Simulation summary

[r2SCAN meta-GGA] Ti₂Cu₂Be₁₅ (space group R3̄m, #166): ρ_calc = 3.41 g cm⁻³, formation energy ΔEcp relative to the most competing phases = 9 meV per atom, cohesive energy = 4.11 eV/atom, density of states at the Fermi energy = 0.25 per eV per atom
[r2SCAN meta-GGA] ScV₃B₈ (space group P6/mmm, #191): ρ_calc = 4.77 g cm⁻³, formation energy ΔEcp relative to the most competing phases = 0 meV per atom, cohesive energy = 6.46 eV/atom, density of states at the Fermi energy = 0.29 per eV per atom
[r2SCAN meta-GGA] ordered In₀.₂₅Al₀.₇₅Sb (space group I4̄2m, #121): ρ_calc = 4.61 g cm⁻³, formation energy ΔEcp relative to the most competing phases = 3 meV per atom, cohesive energy = 3.18 eV/atom
[r2SCAN meta-GGA] MgNb6O16 (space group Cm): ρ_calc = 5.10 g cm⁻³, formation energy ΔEcp relative to the most competing phases = 52 meV per atom, cohesive energy = 6.59 eV/atom